First-principles data

Calculations on Sn5Se7 [#12] (at a temperature of 300 K) with r²SCAN+rVV10 yield a median speed (heat carriers along the best direction) of 1.2 km/s and a median lifetime (heat carriers along the best direction) of 4.1 ps. Calculations on TlPTeO5 [#2] (at a temperature of 300 K) with DFT (r2SCAN) yield a median speed (heat carriers along the best direction) of 1.5 km/s and a median lifetime (heat carriers along the best direction) of 1.1 ps. Calculations on orthorhombic PdS2 (at a temperature of 300 K) with r²SCAN+rVV10 yield a median speed (heat carriers along the best direction) of 2.9 km/s and a median lifetime (heat carriers along the best direction) of 25 ps. Calculations on CaScS2F [#129] (at a temperature of 600 K) with DFT (r2SCAN) yield a median speed (heat carriers along the best direction) of 2.5 km/s and a median lifetime (heat carriers along the best direction) of 1.7 ps. With r²SCAN+rVV10, we obtain for W2Se3S [#187] (at a temperature of 300 K) a median speed (heat carriers along the best direction) of 2.3 km/s and a median lifetime (heat carriers along the best direction) of 62 ps. With r²SCAN+rVV10, we obtain for β-HfNI (at a temperature of 300 K) a median speed (heat carriers along the best direction) of 1.9 km/s and a median lifetime (heat carriers along the best direction) of 21 ps. Calculations on SrAl2Se4 [Cccm] (at 300 K) with r²SCAN+rVV10 yield a median speed (heat carriers along the worst direction) of 1.5 km/s and a median lifetime (heat carriers along the worst direction) of 12 ps. Calculations on VF4 [#14] (at a temperature of 300 K) with r²SCAN+U+rVV10 yield a median speed (heat carriers along the worst direction) of 1.7 km/s and a median lifetime (heat carriers along the worst direction) of 2.6 ps. With DFT (r2SCAN), we obtain for BaMg3GeN4 [Cm] (at 300 K) a median speed (heat carriers along the worst direction) of 2.3 km/s and a median lifetime (heat carriers along the worst direction) of 19 ps. With r²SCAN+U, we obtain for MnB2O4 [#15] (at a temperature of 300 K) a median speed (heat carriers along the best direction) of 3.6 km/s and a median lifetime (heat carriers along the best direction) of 4.0 ps. Calculations on ZnIrAsO6 [#163] (at a temperature of 300 K) with DFT (r2SCAN) yield a median speed (heat carriers along the worst direction) of 1.8 km/s and a median lifetime (heat carriers along the worst direction) of 11 ps. Calculations on GdRuO4 [#2] (at a temperature of 300 K) with DFT (r2SCAN) yield a median speed (heat carriers along the worst direction) of 1.6 km/s and a median lifetime (heat carriers along the worst direction) of 9.2 ps. With DFT (r2SCAN), we obtain for BaBiBO4 [#11] (at a temperature of 600 K) a median speed (heat carriers along the worst direction) of 1.0 km/s and a median lifetime (heat carriers along the worst direction) of 3.0 ps. With r²SCAN+U, we obtain for BaCrAsO6 [P312] (at 600 K) a median speed (heat carriers along the best direction) of 2.3 km/s and a median lifetime (heat carriers along the best direction) of 3.0 ps. Calculations on SrMn2P2 [#139] (at a temperature of 600 K) with DFT (r2SCAN) yield a median speed (heat carriers along the best direction) of 1.9 km/s and a median lifetime (heat carriers along the best direction) of 2.6 ps. With r²SCAN+rVV10, we obtain for CsSnS3 [P-1] (at 300 K) a median speed (heat carriers along the worst direction) of 0.88 km/s and a median lifetime (heat carriers along the worst direction) of 12 ps. Calculations on SnGeTe2 [#160] (at a temperature of 300 K) with r²SCAN+rVV10 yield a median speed (heat carriers along the worst direction) of 0.66 km/s and a median lifetime (heat carriers along the worst direction) of 14 ps. With r²SCAN+rVV10, we obtain for GeSiSe3 [#162] (at a temperature of 600 K) a median speed (heat carriers along the best direction) of 1.9 km/s and a median lifetime (heat carriers along the best direction) of 5.9 ps. Calculations on BiAlSe [#11] (at a temperature of 600 K) with r²SCAN+rVV10 yield a median speed (heat carriers along the worst direction) of 0.68 km/s and a median lifetime (heat carriers along the worst direction) of 19 ps. With DFT (r2SCAN), we obtain for CaTa2O6 [#62] (at a temperature of 300 K) a median speed (heat carriers along the worst direction) of 1.9 km/s and a median lifetime (heat carriers along the worst direction) of 13 ps. Calculations on SrLa2Ta2N6 [#139] (at a temperature of 600 K) with DFT (r2SCAN) yield a median speed (heat carriers along the worst direction) of 1.9 km/s and a median lifetime (heat carriers along the worst direction) of 5.6 ps. Calculations on Hf2SeS3 [#164] (at a temperature of 300 K) with r²SCAN+rVV10 yield a median speed (heat carriers along the worst direction) of 1.3 km/s and a median lifetime (heat carriers along the worst direction) of 85 ps. Calculations on As2OS2 [#1] (at a temperature of 300 K) with r²SCAN+rVV10 yield a median speed (heat carriers along the worst direction) of 0.92 km/s and a median lifetime (heat carriers along the worst direction) of 6.0 ps. With DFT (r2SCAN), we obtain for NdZnSbO [#129] (at a temperature of 300 K) a median speed (heat carriers along the best direction) of 1.7 km/s and a median lifetime (heat carriers along the best direction) of 5.4 ps.